crystal, system, method, remark, "solute segregation energy, referenced to a substitutional site in bulk Cu (negative values favour segregation) [eV]"
S at the Σ11 (332)[1-10] symmetric tilt grain boundary in fcc Cu, "substituting for Cu 0.6 Å from the boundary plane, one solute atom per 1.20 nm²", r2SCAN, this method missed its lab check, -0.67